At the r2SCAN+rVV10 level, wurtzite AlN with La on 33.3% of the cation sites ((0001) film at -3% biaxial strain, one quasi-random Al32La16N48 cell) shows a cell volume normalized per cation site of 25.77 Å³, a c-to-a ratio of 1.692, an average internal cell parameter u, in units of c of 0.3725 and an average biaxial film stress σf (compressive negative) of -7.5 GPa. At the r2SCAN+rVV10 level, In-doped zinc-blende Al0.83Sc0.17N (2.08% of cations replaced) (stress-free, one quasi-random Al39Sc8InN48 cell) shows a cell volume normalized per cation site of 22.19 Å³. According to r2SCAN+rVV10, wurtzite Zn0.67Mg0.33O with Sn on 2.08% of the cation sites and compensating vacancies on 2.08% of the cation sites (stress-free, one quasi-random Zn30Mg16SnO48 cell) has a cell volume normalized per cation site of 23.47 Å³, a c-to-a ratio of 1.558 and an average internal cell parameter u, in units of c of 0.3945. According to r2SCAN+rVV10, Gd-doped polar orthorhombic Hf0.5Zr0.5O2 (Pca2₁) with Gd on 6.25% of cation sites and charge-compensating vacancies on 1.56% of O sites ((001) film at -2% biaxial strain, one quasi-random Hf15Zr15Gd2O63 cell, uniform polarization reversal through the tetragonal structure) (remark: 4f levels left out) has a transition-state cell volume normalized per cation site of 33.03 Å³ and a calculated bandgap energy (at the transition state) of 4.06 eV. At the r2SCAN+rVV10 level, layered hexagonal GaN alloyed with B (4.17% of the cation sublattice), flat layers imposed (clamped to the wurtzite phase's (0001) plane at +3% biaxial strain, one quasi-random Ga46B2N48 cell) shows a cell volume normalized per cation site of 22.17 Å³, a c-to-a ratio of 1.498 and an average biaxial film stress σf (compressive negative) of -0.9 GPa. At the r2SCAN+rVV10 level, wz-Al0.67Sc0.33N with a cation-site Gd concentration of 8.33% (stress-free, one quasi-random Al28Sc16Gd4N48 cell, uniform polarization reversal through the layered hexagonal structure) (remark: 4f levels left out) shows a transition-state cell volume normalized per cation site of 23.20 Å³, a c/a (TS) of 1.262 and a calculated bandgap energy (at the transition state) of 1.49 eV. At the r2SCAN+rVV10 level, polar orthorhombic ZrO2 (space group Pca2₁) ((111) film at +1% biaxial strain, uniform polarization reversal with the polar and spacer layers swapping roles) shows a transition-state cell volume normalized per cation site of 34.21 Å³ and a calculated bandgap energy (at the transition state) of 4.66 eV. According to r2SCAN+rVV10, halite-type Al0.75Sc0.25N with gallium replacing 33.3% of the host cations (stress-free, one quasi-random Al20Ga16Sc12N48 cell) has a cell volume normalized per cation site of 18.84 Å³. At the r2SCAN+rVV10 level, polar orthorhombic (Pca21) HfO2 with Gd on 6.25% of the cation sites and Ta on 6.25% of the cation sites (stress-free, one quasi-random Hf28Gd2Ta2O64 cell, uniform polarization reversal with oxygen crossing the cation planes, through Pbcm) (remark: 4f levels left out) shows a transition-state cell volume normalized per cation site of 32.65 Å³ and a calculated bandgap energy (at the transition state) of 4.23 eV. According to r2SCAN+rVV10, antipolar orthorhombic (Pbca) Hf0.5Zr0.5O2 doped with 6.25 cat.% Al, charge-compensated by oxygen vacancies on 1.56% of the O sites (clamped to the polar phase's (001) plane at -2% biaxial strain, in its own lowest orientation, one quasi-random Hf15Zr15Al2O63 cell) has a cell volume normalized per cation site of 32.96 Å³ and an average biaxial film stress σf (compressive negative) of 0.2 GPa. According to r2SCAN+rVV10, antipolar orthorhombic (Pbca) ZrO2 with In on 12.5% of the cation sites and compensating vacancies on 3.12% of the O sites (stress-free, one quasi-random Zr28In4O62 cell) has a cell volume normalized per cation site of 33.95 Å³. At the r2SCAN+rVV10 level, orthorhombic Pca2_1 Hf0.5Zr0.5O2:La (6.25% of cation sites) with compensating vacancies on 1.56% and additional uncompensated vacancies on 1.56% of the O sites (stress-free, one quasi-random Hf15Zr15La2O62 cell) shows a cell volume normalized per cation site of 34.03 Å³ and an avg. polar displacement of anions vs. ideal fluorite lattice sites of 0.278 angstrom. At the r2SCAN+rVV10 level, polar orthorhombic (Pca21) Hf0.5Zr0.5O2 with Zn on 3.12% of the cation sites and compensating vacancies on 1.56% of the O sites (stress-free, one quasi-random Zr16Hf15ZnO63 cell) shows a cell volume normalized per cation site of 33.52 Å³ and an avg. polar displacement of anions vs. ideal fluorite lattice sites of 0.272 angstrom. At the r2SCAN+rVV10 level, tetragonal (P42/nmc) Hf0.5Zr0.5O2 with Sb on 12.5% of the cation sites and compensating vacancies on 3.12% of the O sites (stress-free, one quasi-random Hf14Zr14Sb4O62 cell) (remark: the tetragonal cell is distorted, and is tetragonal only on average) shows a cell volume normalized per cation site of 34.02 Å³. At the r2SCAN+rVV10 level, rocksalt Al0.67Sc0.33N co-doped with 8.33% Ca on the cation sublattice and 8.33% O on the anion sublattice (stress-free, one quasi-random Al28Sc16Ca4N44O4 cell) shows a cell volume normalized per cation site of 19.73 Å³. At the r2SCAN+rVV10 level, wz-AlN with a cation-site La concentration of 8.33% (stress-free, one quasi-random Al44La4N48 cell) shows a cell volume normalized per cation site of 22.21 Å³, a c-to-a ratio of 1.596 and an average internal cell parameter u, in units of c of 0.3828. According to r2SCAN+rVV10, polar orthorhombic (Pca21) ZrO2 with Y on 6.25% of the cation sites and Nb on 6.25% of the cation sites (stress-free, one quasi-random Zr28Y2Nb2O64 cell, lowest unconstrained path found for polarization reversal in 32 formula units) has a transition-state cell volume normalized per cation site of 34.16 Å³ and a calculated bandgap energy (at the transition state) of 3.76 eV. According to r2SCAN+rVV10, cation-deficient wurtzite ZnO with 2.08% of cation sites vacant to compensate Sc on 4.17% of cation sites (stress-free, one quasi-random Zn45Sc2O48 cell, uniform polarization reversal through the layered hexagonal structure) has a transition-state cell volume normalized per cation site of 22.55 Å³, a c/a (TS) of 1.304 and a calculated bandgap energy (at the transition state) of 1.48 eV. According to r2SCAN+rVV10, Al-doped polar orthorhombic ZrO2 (Pca2₁) with Al on 6.25% of cation sites and charge-compensating vacancies on 1.56% of O sites ((111) film at +2% biaxial strain, one quasi-random Zr30Al2O63 cell, uniform polarization reversal with oxygen crossing the cation planes, through Pbcm) (remark: the polar phase is strongly distorted) has a transition-state cell volume normalized per cation site of 34.02 Å³ and a calculated bandgap energy (at the transition state) of 3.93 eV. At the r2SCAN+rVV10 level, wurtzite Ga0.75Sc0.25N with compensating vacancies on 2.08% of the cation sites and compensating vacancies on 2.08% of the N sites (stress-free, one quasi-random Ga35Sc12N47 cell) shows a cell volume normalized per cation site of 24.13 Å³, a c-to-a ratio of 1.592 and an average internal cell parameter u, in units of c of 0.3895. At the r2SCAN+rVV10 level, orthorhombic antipolar HfO2 (space group No. 61, Pbca) containing uncompensated oxygen vacancies on 1.56% of the O sublattice (clamped to the polar phase's (111) plane at +2% biaxial strain, in its own lowest orientation, Hf32O63 cell) shows a cell volume normalized per cation site of 33.67 Å³ and an average biaxial film stress σf (compressive negative) of 8.5 GPa. According to r2SCAN+rVV10, antipolar orthorhombic ZrO2 (space group Pbca) in which lanthanum substitutes for 3.12% of the cations and fluorine for 1.56% of the anions (stress-free, one quasi-random Zr31LaO63F cell) has a cell volume normalized per cation site of 34.05 Å³. At the r2SCAN+rVV10 level, antipolar orthorhombic (Pbca) ZrO2 doped with 3.12 cat.% Ca, charge-compensated by oxygen vacancies on 1.56% of the O sites (clamped to the polar phase's (111) plane at -3% biaxial strain, in its own lowest orientation, one quasi-random Zr31CaO63 cell) shows a cell volume normalized per cation site of 32.80 Å³ and an average biaxial film stress σf (compressive negative) of -11.4 GPa. According to r2SCAN+rVV10, indium and niobium co-doped o-Hf0.5Zr0.5O2 (Pbcn), dopant contents 12.5% In and 12.5% Nb of cation sites (stress-free, one quasi-random Hf12Zr12In4Nb4O64 cell) has a cell volume normalized per cation site of 36.57 Å³.